Computed values

crystal  symmetry  system  functional  remark  result
PtSnO4  I4_1md, #109  Fe_Pt, doped with 25% iron  GGA-PBEsol  -  M_tot per cell 2 Bohr magnetons; maximum site-projected spin moment 1.559 Bohr magnetons
ordered Ga0.25Al0.75N  P-4m2, #115  Zn_Al (site 2 of 2), sublattice concentration 1/24  r2SCAN+D3(BJ)  -  M_tot per cell 1 Bohr magnetons; maximum site-projected spin moment 0.146 Bohr magnetons
tetragonal NbYO4  -  Mn_Nb, sublattice concentration 1/10  GGA-PBEsol  -  M_tot per cell 2 Bohr magnetons; maximum site-projected spin moment 1.482 Bohr magnetons
AlGa6N7  R3m, #160  Si_N (site 1 of 7), doped with 4.76% silicon  HSE06  doubtful: the k-mesh, or the interpolation on it, may be too coarse  M_tot per cell 0.000 Bohr magnetons; maximum site-projected spin moment 0.000 Bohr magnetons
ScLu3O6  R-3, #148  Cd_Sc (site 1 of 2), sublattice concentration 1/4  TM  -  M_tot per cell 1 Bohr magnetons; maximum site-projected spin moment 0.091 Bohr magnetons
Co3Fe  I4/mmm, #139  neutral O_i, 32 atoms/cell  HSE06  doubtful  M_tot per cell 69.35 Bohr magnetons
trirutile Bi2MgO6  -  Sc_Bi, sublattice concentration 1/8  r2SCANh  -  M_tot per cell 2 Bohr magnetons; maximum site-projected spin moment 0.524 Bohr magnetons
ordered Sr0.5Ca0.5CuF4  I-4, #82  neutral Cu_i, 24 atoms/cell  LDA+U  -  M_tot per cell 3 Bohr magnetons; maximum site-projected spin moment 0.676 Bohr magnetons
Li2MgCdBi2  P-4m2  Ag substituting for Mg, 1 in 4  r²SCAN  doubtful  M_tot per cell 0.406 Bohr magnetons; maximum site-projected spin moment 0.040 Bohr magnetons
bixbyite Y2O3  -  Cd_Y (site 1 of 2), sublattice concentration 1/16  r2SCAN+D3(BJ)  -  M_tot per cell 1 Bohr magnetons; maximum site-projected spin moment 0.128 Bohr magnetons
Cd2MgCl6  -  neutral V_Cl (next to 3 Cd) in a sheet, 27 atoms/cell  r²SCAN  -  M_tot per cell 1 Bohr magnetons; maximum site-projected spin moment 0.130 Bohr magnetons
Mn2CaNAs  Cmcm, #63  neutral Ca_i, 30 atoms/cell  MS0  -  M_tot per cell 0.001 Bohr magnetons; maximum site-projected spin moment 3.701 Bohr magnetons
wurtzite-derived Mg2PN3  -  Ir_Mg, sublattice concentration 1/12  MGGAC  -  M_tot per cell 1.002 Bohr magnetons; maximum site-projected spin moment 0.678 Bohr magnetons
MnRbO2  P-1, #2  neutral V_O (site 4 of 6), 24 atoms/cell  HSE06  not the ground state; doubtful: a missing or small moment may come from starting with too little spin, or none  M_tot per cell 24 Bohr magnetons; maximum site-projected spin moment 3.841 Bohr magnetons
ordered Rb0.8K0.2H  R-3m, #166  Ba_Rb (site 2 of 2), sublattice concentration 1/12  GGA-PBEsol  doubtful  M_tot per cell 0.333 Bohr magnetons; maximum site-projected spin moment 0.029 Bohr magnetons
InSiTe3  P-31m, #162  Tl_Si, doped with 25% thallium  LDA  doubtful  M_tot per cell 0.000 Bohr magnetons; maximum site-projected spin moment 0.000 Bohr magnetons